First-principles data

At the ωB97M-V//ωB97X-D3(BJ) level, gaseous TaO(OH)2⁻ (anion of: dihydroxooxotantalum) shows a ground-state spin multiplicity of 1.

At the ωB97M-V//ωB97X-D3(BJ) level, gaseous Hf(EtCp)⁺ (cation of: (ethylcyclopentadienyl)hafnium) (remark: a ground state's spin is unsure; spin-contaminated) shows a ground-state spin multiplicity of 1.

At the ωB97M-V//ωB97X-D3(BJ) level, gaseous S(O)H⁺ (cation of: hydridooxosulfur) shows a ground-state spin multiplicity of 1.

According to ωB97M-V//ωB97X-D3(BJ), gaseous IrF(CO) (name: carbonylfluoroiridium) has a ground-state spin multiplicity of 3.

According to ωB97M-V//PBE0-D3(BJ), gaseous Pd(Me-amd)2 (Me-amd: N,N'-dimethylacetamidinato) has a ground-state spin multiplicity of 1.

According to ωB97M-V//ωB97X-D3(BJ), gaseous IrO⁺ (cation of: iridium monoxide) has a ground-state spin multiplicity of 5.

At the ωB97M-V//ωB97X-D3(BJ) level, gaseous Ru(NMe2)⁻ (anion of: (dimethylamido)ruthenium) (remark: spin-contaminated) shows a ground-state spin multiplicity of 3.

At the ωB97M-V//ωB97X-D3(BJ) level, gaseous Rh(OH)2 (name: dihydroxorhodium) shows a ground-state spin multiplicity of 4.

At the ωB97M-V//ωB97X-D3(BJ) level, gaseous Mo(OOSi(OSiH3)3)Cl4 shows a ground-state spin multiplicity of 2.

According to ωB97M-V//ωB97X-D3(BJ), gaseous Cu(SiH3)(dmap) (dmap: 1-dimethylamino-2-propoxide) has a ground-state spin multiplicity of 2.

According to ωB97M-V//ωB97X-D3(BJ), gaseous VCl (name: vanadium monochloride) has a ground-state spin multiplicity of 5.

According to ωB97M-V//ωB97X-D3(BJ), gaseous RhH(CO)4 (name: tetracarbonylhydridorhodium) has a ground-state spin multiplicity of 1.

At the ωB97M-V//PBE0-D3(BJ) level, gaseous VCl3(NCO) shows a ground-state spin multiplicity of 2.

At the ωB97M-V//PBE0-D3(BJ) level, gaseous V(SiMe3)Cl3 shows a ground-state spin multiplicity of 2.